Calculated properties

gas-phase dissociative ionization e⁻ + Ru(EtCp)(CO)2 → Ru(EtCp)(CO)⁺ + CO + 2 e⁻
functional: PBE0-D3(BJ)//ωB97X-D3(BJ)
remark: not checked against measurements
thermochemical threshold energy at 0 K: 8.72 eV